DFT results

Compound	Symmetry	System	Functional	Remark	Result
monoclinic Cd<sub>3</sub>Mg<sub>2</sub>S<sub>4</sub>Te	C2	-	HSE06 hybrid DFT	-	calculated smallest direct gap 2.60 eV; calculated E<sub>g</sub>^SOC 2.50 eV
trigonal InSiTe<sub>3</sub>	P-31m	start: r²SCAN, carriers: electrons	G0W0@r2SCAN, with spin-orbit coupling where it matters, averaged at 300 K, over all directions	-	average electron effective mass m<sub>e</sub>* from G0W0 0.34 m_0
monoclinic Ca<sub>2</sub>FeO<sub>6</sub>Pd	P2<sub>1</sub>/c	-	r2SCAN meta-GGA	not an altermagnet	current spin polarization P (maximized over direction) 0.00 %; maximal altermagnetic spin-splitting energy 0.00 eV; average AM spin splitting 0.000 eV
Rb6Au2Se	Immm	(100) surface	r2SCAN+rVV10	-	specific surface energy 0.24 J m⁻²
tetragonal HgRb<sub>2</sub>S<sub>4</sub>Sn	I-42m	-	HSE06 hybrid DFT	-	calculated band-gap energy 2.94 eV
rhombohedral F<sub>6</sub>SiSr	R-3m	-	HSE06 hybrid DFT	-	calculated smallest direct gap 10.07 eV
CaBe2P2	P-3m1	-	r2SCAN meta-GGA	-	electron–phonon contribution to dE_g/dT near 300 K (r2SCAN phonons, no thermal expansion) -0.166 meV/K
chalcopyrite CuGaS<sub>2</sub>	I-42d	-	derived from VASP (r2SCAN) and from the RPA on formation and cohesion (on r2SCAN's orbitals)	-	RPA formation energy minus that of the density functional -0.027 eV/atom
monoclinic Ca<sub>4</sub>I<sub>5</sub>P	C2/m	(100) face	r2SCAN meta-GGA	-	specific surface energy 0.10 J m⁻²
tetragonal Co<sub>4</sub>Fe<sub>3</sub>	I4/mmm	-	r2SCAN meta-GGA	-	μ_0M (r2SCAN) 2.36 T; magnetocrystalline anisotropy field from self-consistent r2SCAN calculations -0.2 T; upper bound on the magnetic energy product calculated self-consistently with r²SCAN 0 kJ/m³; hardness parameter κ from self-consistent r2SCAN calculations 0.00
monoclinic PbSe<sub>2</sub>Tl	C2/m	-	r2SCAN+rVV10	-	crystal density 8.04 g/cm³; energy of cohesion 3.16 eV/atom; N(E<sub>F</sub>) 0.029 per eV per atom
cubic CdO<sub>4</sub>Sc<sub>2</sub>	Fd-3m	-	diffusion Monte Carlo on cohesion (with LDA's fixed nodes)	-	DMC atomization energy per atom 5.95 eV/atom